Simulation summary

Formula, Case, Functional, Remark, Result
Si vacancy with added 2 H near the interface of HfO2 on Si(001), "3.1 Å inside the Si from interface 1, where its top (001) surface meets HfO2", HSE06, one site in one model; the passivant doesn't stay bonded at the defect; its depth differs with its charge; this method missed its lab check, "isotropic Si-29 hyperfine coupling constant of the atom with the largest spin density, charge state +3 -641.5 MHz"
substitutional Si on the C site near the SiO2/4H-SiC(1-100) interface, "in 4H-SiC, d = 2.1 Å from interface 2, site CN = 4 (Si)", HSE06, one site in one model; this method missed its lab check, "isotropic Si-29 hyperfine coupling constant of the atom with the largest spin density, charge state +1 -5.5 MHz"
regular Si-Si bond with added S near the interface of SiO2 on Si(001), 0.2 Å into the a-SiO2 from interface 2, HSE06, one site in one model; this method missed its lab check, "isotropic Si-29 hyperfine coupling constant of the atom with the largest spin density, charge state +1 -721.1 MHz"